First-principles data

When MeCN adsorbed on hydroxylated α-Al2O3(0001), with 15.3 bridging OH per nm² (coverage 0.73 per nm², intact) is calculated with ωB97M-V//r2SCAN+rVV10 (remark: not checked against measurements), the adsorption energy (negative if bound) is -0.52 eV.

When EtSH adsorbed on dried amorphous SiO2, with strained, exposed Si and 1.4 free OH per nm² (coverage 0.69 per nm², intact) is calculated with RPBE-D3//r2SCAN+rVV10 (remark: the same calculation in r2SCAN+rVV10 missed its lab check; one small patch, and a learned potential made the glass; the surface is metastable, as it has a lower form; at best metastable, as a reacted form is lower in r2SCAN+rVV10), the adsorption energy (negative if bound) is -0.93 eV.

We ran rev-vdW-DF2//r2SCAN+rVV10 on CO2 adsorbed on Si(111), with one H on each top Si atom (coverage 0.87 per nm², intact) (remark: not checked against measurements) and found that its adsorption energy (negative if bound) is -0.13 eV.